DFT results

[DFT-r2SCAN] Sr3Ni4In2 in C2/m, No. 12: formation energy = -0.17 eV per atom
[DFT-r2SCAN] Hf2Ti3Bi in Fmmm, No. 69: calculated band gap = 0.00 eV
[r2SCAN+U] Fr2K4Fe2O5 in C2/m, No. 12: energy above hull = 0.0 meV/atom, density = 4.69 g/cm³, formation energy with spin-orbit coupling = -1.467 eV/atom
[DFT-r2SCAN] Pd7SnP2Te2 in I4/mmm: absorption of a small sphere in water (400 to 700 nm) = 17 μm²/μm³, absorption of a small sphere in water (700 to 1350 nm) = 3.4 μm²/μm³
[DFT-r2SCAN] SmAuAs2 in Cmce: band centre from the Fermi level (filled shells, As 4p) = -3.03 eV
[DFT-r2SCAN] KCoCdH6 in P312, No. 149: mean electron effective mass = 1.30 electron masses
[DFT-r2SCAN] La2PdAg in Amm2, No. 38: mean Bader charge (La) = 1.35 e, mean Bader charge (Pd) = -1.47 e, mean Bader charge (Ag) = -1.23 e
[DFT-r2SCAN] ErMoO4F in P21/c, No. 14: mean Bader basin volume (Er) = 12.1 Å³, mean Bader basin volume (Mo) = 10.2 Å³, mean Bader basin volume (O) = 14.8 Å³, mean Bader basin volume (F) = 13.6 Å³
[DFT-r2SCAN] SrRh3Ga2 in P6/mmm, No. 191: colour CIELAB (L*) = 82, colour CIELAB (a*) = -4, colour CIELAB (b*) = 6, colour CIELAB (C*) = 7
[DFT-r2SCAN] K2Pt(NO2)4Br2 in P21/c: mean Bader basin volume (K) = 20.0 Å³, mean Bader basin volume (Pt) = 14.9 Å³, mean Bader basin volume (N) = 7.4 Å³, mean Bader basin volume (Br) = 35.5 Å³, mean Bader basin volume (O) = 15.8 Å³
[DFT-r2SCAN] Ca2Pd17 in R-3m, No. 166: mean Bader basin volume (Ca) = 13.7 Å³, mean Bader basin volume (Pd) = 17.2 Å³
[r2SCAN+U] Sr3Cr2NbO9 in P-3m1, No. 164: net magnetic moment = 0.00 μB per atom
[DFT-r2SCAN] Pt3CuGa in C2/c, No. 15: formation energy = -0.39 eV per atom
[DFT-r2SCAN] Y4SbPS2 in P2/m, No. 10: interband ε2 (3 eV) = 6.8, interband ε2 (5 eV) = 7.0
[DFT-r2SCAN] CaYPtCu in F-43m, No. 216: absorption of a small sphere in water (400 to 700 nm) = 30 μm²/μm³, absorption of a small sphere in water (700 to 1350 nm) = 8.6 μm²/μm³
[r2SCAN+rVV10] AuInSnSe3 in Cmcm, No. 63: nearest neighbours (Au–Se) = 2.47 Å, nearest neighbours (In–Se) = 2.74 Å, nearest neighbours (Sn–Se) = 2.79 Å
[DFT-r2SCAN] Ca2CuAg in P4/mmm: colour CIELAB (L*) = 84, colour CIELAB (a*) = -4, colour CIELAB (b*) = 19, colour CIELAB (C*) = 19
[r2SCAN + spin-orbit coupling] Ca6TiO8 in Fm-3m, No. 225: conduction spin splitting coefficient α = 0.00 eV Å
[DFT-r2SCAN] Ta2AuAl3 in P63/mmc, No. 194: shear modulus = 112 GPa, Young's modulus = 277 GPa, Poisson ratio = 0.24, density = 11.2 g/cm³, hydrostatic bulk modulus = 178 GPa, universal anisotropy index = 0.03
[DFT-r2SCAN] Tl2AgBiF6 in C2/m, No. 12: energy above hull = 61 meV/atom, cohesive energy = 3.46 eV/atom, density = 7.39 g/cm³, formation energy with spin-orbit coupling = -1.900 eV/atom
[DFT-r2SCAN] Pr3Au6Sn5 in Pmmn, No. 59: plasma frequency = 3.31 eV, rms Fermi velocity = 5.21 ×10⁵ m/s, resistivity times mean free path = 25.0 ×10⁻¹⁶ Ω m², lowest plasma frequency = 2.37 eV, highest plasma frequency = 4.29 eV, resistivity times mean free path along best axis = 16.0 ×10⁻¹⁶ Ω m²
[DFT-r2SCAN] LaPdPtGa in P-6m2, No. 187: colour CIELAB (L*) = 70, colour CIELAB (a*) = 6, colour CIELAB (b*) = 0.00, colour CIELAB (C*) = 6
[DFT-r2SCAN] SrNi2Si in Pmmn: calculated band gap = 0.00 eV
[r2SCAN+rVV10] Sr2LaInSe4 in P2/m: mean Bader charge (Sr) = 1.50 e, mean Bader charge (La) = 1.84 e, mean Bader charge (In) = 0.57 e, mean Bader charge (Se) = -1.35 e